| crystal | space group | system | theory | remark | result | experiment |
|---|---|---|---|---|---|---|
| Ti₃Mn₃InP | Amm2 | - | PET-OMat-S (machine-learned potential) | - | lowest optical phonon at the zone centre (negative if imaginary) 95.47 cm⁻¹ | - |
| ordered Mg₀.₅Zn₀.₅O | R-3m | -1.5% uniaxial deformation along [0001] | DFT-r2SCAN | - | lowest optical phonon at the zone centre (negative if imaginary) 174.7 cm⁻¹; mean electronic relative permittivity 3.699 | - |
| Zn₃SSe₂ | I-4m2 | - | MACE-MPA-0 (machine-learned potential) | - | lowest optical phonon at the zone centre (negative if imaginary) 64.99 cm⁻¹ | - |
| ScInO₃ | R-3 | - | MACE-MPA-0 (machine-learned potential) | - | lowest optical phonon at the zone centre (negative if imaginary) 116.2 cm⁻¹ | - |
| LaScGe | I4/mmm | - | DFT-r2SCAN | - | lowest optical phonon at the zone centre (negative if imaginary) 75.97 cm⁻¹ | - |
| wakefieldite (YVO₄) | - | - | DFT-PBEsol | - | lowest optical phonon at the zone centre (negative if imaginary) 87.94 cm⁻¹; mean electronic relative permittivity 4.319; long-wavelength refractive index (mean over directions) 2.078; birefringence (extraordinary less ordinary index) 0.210 | refractive index = 2.1 (tetragonal, single crystal, average index), size of the birefringence = 0.2225 (single crystal, at 633 nm, 298 K) |
| Sn₃C₃Si₂ | P3m1 | - | PET-OMAD-S (machine-learned potential) | doubtful: it relaxed to a cell whose proportions differ from the given one's by over 8% | lowest optical phonon at the zone centre (negative if imaginary) 42.92 cm⁻¹ | - |
| ordered W₀.₁₂₅Mo₀.₈₇₅N | Cm | - | MACE-MPA-0 (machine-learned potential) | doubtful | lowest optical phonon at the zone centre (negative if imaginary) 53.10 cm⁻¹ | - |
| Sn7S2Se5 | R-3m | - | MACE-MPA-0 (machine-learned potential) | - | lowest optical phonon at the zone centre (negative if imaginary) 12.70 cm⁻¹ | - |
| ordered Hf₀.₅Zr₀.₅O₂ | P-4m2 | under biaxial strain of -0.8% in the (001) plane | DFT-PBEsol | - | lowest optical phonon at the zone centre (negative if imaginary) 112.2 cm⁻¹; mean electronic relative permittivity 5.359 | - |
| HgZn₃Se₂Te₂ | Pmm2 | +1% uniaxial deformation along [100] | PET-MAD-S 1.6+D3(BJ) (machine-learned potential) | - | lowest optical phonon at the zone centre (negative if imaginary) 26.57 cm⁻¹ | - |
| H₂CdGeO₄ | Pm | - | MACE-MPA-0 (machine-learned potential) | - | lowest optical phonon at the zone centre (negative if imaginary) 106.4 cm⁻¹ | - |
| WC-type CrC | P-6m2 | - | DFT-PBEsol | - | lowest optical phonon at the zone centre (negative if imaginary) 578.0 cm⁻¹ | - |
| PbCl₂ | - | sheet | PET-OMAD-S (machine-learned potential) | - | lowest optical phonon at the zone centre (negative if imaginary) 83.00 cm⁻¹ | - |
| Ca₂ZrPbO₆ | P4/mmm | - | PET-OMat-S (machine-learned potential) | - | lowest optical phonon at the zone centre (negative if imaginary) -230.5 cm⁻¹ | - |
| SrPtSb | P-6m2 | under biaxial strain of +1.5% in the (0001) plane | DFT-r2SCAN | - | lowest optical phonon at the zone centre (negative if imaginary) 78.79 cm⁻¹ | - |